First-principles data

V6Cr3Mo in Amm2 was studied in DFT (r2SCAN), where its mean interatomic distance between molybdenum and its 8 nearest neighbouring atoms equals 2.560 Å.